DFT results

| Formula | Space group | Method | Electric field gradient (EFG) V$_{zz}$ at rhodium nuclei [×10²¹ V/m²] | (V$_{xx}$ − V$_{yy}$)/V$_{zz}$ at the Rh site | Electric field gradient (EFG) V$_{zz}$ at zinc nuclei [×10²¹ V/m²] | (V$_{xx}$ − V$_{yy}$)/V$_{zz}$ at the Zn site | Modulus of the zinc nuclear quadrupole coupling e²Qq/h [MHz] | Highest zero-field quadrupole resonance frequency of the Zn nuclei [MHz] |
|---|---|---|---|---|---|---|---|---|
| La2RhZn | P21/m | r²SCAN | -12.9 | 0.36 | -3.02 | 0.19 | 8.90 | 2.65 |